a supported Sb_2 cluster on a single layer of WS2 (most favorable adsorption geometry found, cluster unreacted with the surface) was studied in rev-vdW-DF2 (remark: the same calculation in r2SCAN+rVV10 missed its lab check; a cluster changed between flat and heaped in this method), where its −E_form per atom of the adsorbed cluster, relative to isolated adatoms (positive = stable) equals 1.54 eV, its energy cost of splitting off one atom as an isolated adatom equals 3.09 eV and its Eb/n relative to isolated gas-phase atoms (positive = bound) equals 1.83 eV.